Simulation summary

Crystal; Case; Functional; Remark; Dissociation energy at 0 K [eV]
gas-phase dissociation WF6(SMe2) → WF5(SMe2) + F; -; ωB97M-V//ωB97X-D3(BJ); not checked against measurements; 3.78
the gas-phase dissociation TaH2F2 → TaHF2 + H; -; B2GP-PLYP-D3(BJ)//ωB97X-D3(BJ); "not checked against measurements; a ground state's spin is unsure"; 2.99
BCl3(NH3) → BCl2(NH3) + Cl (gas phase); -; r2SCAN-D4//ωB97X-D3(BJ); not checked against measurements; 4.80
gas-phase dissociation AlMe2(OH) → AlMe(OH) + CH3; -; ωB97M-V//ωB97X-D3(BJ); not checked against measurements; 3.62
gas-phase dissociation Sn(tBu)(NMe2)2 → Sn(tBu)(NMe2) + NMe2; -; B2GP-PLYP-D3(BJ)//ωB97X-D3(BJ); not checked against measurements; 1.17
gas-phase dissociation Ru(CO)2(PMe3) → Ru(CO)2 + PMe3; -; r2SCAN-D4//ωB97X-D3(BJ); not checked against measurements; 1.98
ZrOBr → ZrBr + O (gas phase); -; ωB97M-V//ωB97X-D3(BJ); "not checked against measurements; a ground state's spin is unsure"; 7.78
C2F5CH2OH → CF3CF2CHOH + H (gas phase); parent molecule: 2,2,3,3,3-pentafluoro-1-propanol; PBE0-D3(BJ)//ωB97X-D3(BJ); not checked against measurements; 3.83